Simulation summary

β-ZrF4(100) with one added ZrF4 unit, reaction Zr* + 4 F* + pyridine(g) → ZrF4(py)(g) (py = pyridine) at the added Zr atom (originally bonded to 6 F), 1.54 nm² cell by HSE06-D3(BJ)//r2SCAN+rVV10 (remark: not checked against measurements) => energy change of the overall reaction per etched atom 0.57 eV